Computed values

An O atom (in C13H17O4Zr; bonded to C and O; accepting an H bond from O; one of 2 alike) of the adsorbed product of the step O-Zr(MeCp)2(OMe)* + O3 → O-Zr(MeCp)(OMe)(MeCpO3)* (earlier: Zr(MeCp)2Me(OMe) binds at O-H and loses Me as CH4) on α-cristobalite SiO₂(101) slab with single (Q3) silanols at a coverage of 4.9 nm⁻² (at a coverage of 0.61/nm²) was studied in PBEsol ΔSCF on r2SCAN+rVV10 geometries (remark: not checked against measurements; the product may have lower forms; less sure, as electrons probably drifted into a level that the hole pulls down), where its O 1s binding energy shift relative to O bonded to O in gas-phase O₃ equals -2.42 eV.

Within r2SCAN ΔSCF, an O atom (neighbours Zn at 1.91 Å (which has 4 O), Zn at 1.99 Å (4 O), Zn at 2.02 Å (4 O), Zn at 2.49 Å (5 O)) in amorphous Ga-Zn-O with Ga:Zn = 1:5 (undefected host, quenched structure no. 7) (remark: not checked against measurements; a learned potential made the glass) is found to have an O 1s binding energy relative to the average for oxygen in the defect-free film of -0.34 eV.

Within HSE06 ΔSCF on r2SCAN geometries, an O atom (neighbours Zn at 1.92 Å (which has 4 O), In at 2.07 Å (6 O), In at 2.09 Å (5 O)) in amorphous In-Zn-O with In:Zn = 2:1 (undefected host, quenched structure no. 4) (remark: not checked against measurements; a learned potential made the glass) is found to have an O 1s binding energy relative to the average for oxygen in the defect-free film of -0.60 eV.

Within r2SCAN ΔSCF on HSE06 geometries, an O atom (bonded to 1 H at 0.97 Å and 2 In at 2.09 to 2.17 Å; bonded to the added H; 0.9 Å into the amorphous InGaZnO4 from the interface) at a Ga vacancy with added 3 H (charge 0; 3.0 Å into the amorphous InGaZnO4 from the interface) in a stack of amorphous SiO2 on amorphous InGaZnO4 (remark: atoms' shifts narrowly missed their lab check; one small model of the interface; includes a wider rearrangement of the stack; an unsure alignment; atoms move off their sites) is found to have a defect-induced shift in the O 1s binding energy of the same atom of 1.37 eV.